Hg₃NI₃ (space group Pm, No. 6)
functional: mTASK
m_e*: 0.16 m_0

GeSi3C6 (space group Cm)
functional: GFN1-xTB (tight binding)
remark: doubtful: it relaxed to a cell whose proportions differ from the given one's by over 8%; without LO-TO splitting
top zone-centre optical mode: 1110 1/cm

Cs2PbMnBr6 (space group P-3m1)
functional: r²SCAN+rVV10
net magnetization: 0.50 Bohr magnetons per atom

Mg₇S₂Se₂Te₃ (space group C2/m, No. 12)
functional: MACE-MPA-0 (machine-learned potential)
Voigt–Reuss–Hill shear modulus: 32.39 GPa
Hill-averaged Young's modulus: 80.45 GPa
ν (Hill average): 0.242
aggregate compressional wave velocity V_P: 4.825 km/s
transverse acoustic velocity v_T in polycrystalline form: 2.816 km/s
elastic Debye temperature θ_D: 329.4 K

CuZnBaSi (space group R3m, No. 160)
functional: PBEsol
density of states within about 0.2 eV of the Fermi energy: 0.595 states/eV per atom
average v_F: 4.270 10⁵ m/s
Voigt–Reuss–Hill shear modulus: 29.79 GPa
Hill-averaged Young's modulus: 76.34 GPa
second-order elastic constant C11: 127.3 GPa
second-order elastic constant C12: 46.30 GPa

SrMg2Bi2 (space group P-3m1)
functional: PBEsol
bulk modulus K: 37 GPa

InLaAl₂Si (space group I4mm, No. 107)
functional: PET-OMat-S (machine-learned potential)
remark: doubtful: it relaxed to a cell whose proportions differ from the given one's by over 8%
lowest Γ-point phonon frequency excluding acoustic modes (imaginary reported as negative): 97.58 1/cm

CoGeN₂ (space group P6₃/mmc, No. 194)
functional: WC
density of states within about 0.2 eV of the Fermi energy: 0.796 states/eV per atom

Y₂C electride, +1.6% biaxial strain parallel to (0001)
functional: r2SCAN
density of states within about 0.2 eV of the Fermi energy: 0.788 states/eV per atom
average v_F: 2.106 10⁵ m/s
strain-induced change in total energy: 6.933 meV per atom
average in-plane stress (tensile positive): 2.946 GPa

ordered Ga₀.₅Al₀.₅As₀.₇₅Sb₀.₂₅ (space group R3m, No. 160)
functional: r2SCAN
calculated band gap: 0.40 eV

ScInSe2O6F2 (space group Pm)
functional: optB88-vdW
remark: doubtful: it includes the strain energy of another functional's geometry
ΔH_f: -1.97 eV per atom

K3SbSe3 (space group R3m)
functional: LDA
calculated min. direct gap: 1.785 eV

ordered AsSeI₀.₂₅Br₀.₇₅ (space group Cm, No. 8)
functional: MACE-MPA-0+D3(BJ) (machine-learned potential)
volume: 28.0 Å³ per atom

CaBa₂SeO₆ (space group Fm3̄m, No. 225)
functional: PET-OMAD-S (machine-learned potential)
volume: 13.6 Å³ per atom

NaCdPO4 (space group I-4)
functional: HSE06
calculated min. direct gap: 5.495 eV

SrSbAsO₆ (space group P312, No. 149)
functional: mBJ
remark: doubtful
directional harmonic mean hole mass ⟨1/m_h*⟩⁻¹: 7.646 m_0

Y6MoO12 (space group R-3)
functional: DD-RSH-CAM+SOC
calculated min. direct gap: 4.849 eV

ordered Ge₀.₅Si₀.₅C (space group P4̄m2, No. 115), biaxially strained by +3% in the (001) plane, cell otherwise fixed
functional: HSE06
calculated band gap: 2.50 eV

ordered In₀.₇₅Al₀.₂₅Sb (space group I4̄2m, No. 121)
functional: PBEsol
bulk modulus K: 45 GPa

H₄SnP₂F₂ (space group C2/m, No. 12), -3% biaxial strain parallel to (001)
functional: LDA
lowest Γ-point phonon frequency excluding acoustic modes (imaginary reported as negative): 40.71 1/cm

CuSc₃O₆ (space group P1̄, No. 2), biaxially strained by +3% in the (010) plane, cell otherwise fixed
functional: HSE06
calculated min. direct gap: 2.260 eV

AlMoNbTi₃ (space group I4/mmm, No. 139)
functional: HISS
volume: 16.4 Å³ per atom

MgZrFe4 (space group F-43m)
functional: optB88-vdW
calculated band gap: 0.00 eV

Ca₆Pd₂SbAu₃ (space group Immm, No. 71)
functional: AM05
density of states within about 0.4 eV of the Fermi energy: 0.423 states/eV per atom

CuNb₇ (space group P4/mmm, No. 123), in the unit cell of Nb₇Au
functional: HSE06
remark: without LO-TO splitting
top zone-centre optical mode: 231 1/cm

PdSrF₆ (space group Fm3̄m, No. 225)
functional: r²SCAN+D3(BJ)
lowest Γ-point phonon frequency excluding acoustic modes (imaginary reported as negative): -45.96 1/cm
average ε_∞: 2.175
direction-averaged n(0): 1.475
birefringence n_∥ − n_⊥ relative to the optic axis: 0.000

Pb₃Si₅ (space group Pmm2, No. 25)
functional: PET-MAD-S 1.6 (machine-learned potential)
volume: 27.0 Å³ per atom

Mg₂BaSb₂ (space group P3̄m1, No. 164)
functional: PET-OMat-S+D3(BJ) (machine-learned potential)
ΔH_f: -0.74 eV per atom

RhNbSi (space group F4̄3m, No. 216)
functional: WC
directional harmonic mean hole mass ⟨1/m_h*⟩⁻¹: 0.386 m_0

ordered NbAs₀.₂₅P₀.₇₅ (space group Pmm2, No. 25), biaxially strained by -4.5% in the (001) plane, cell otherwise fixed
functional: PBEsol
remark: without LO-TO splitting
top zone-centre optical mode: 445 1/cm

AuPt₂Hf (space group I4/mmm, No. 139)
functional: r²SCAN-L
volume: 16.9 Å³ per atom

In₆AuAg₂Ni₃ (space group R3̄, No. 148)
functional: PBEsol
bulk modulus K: 92 GPa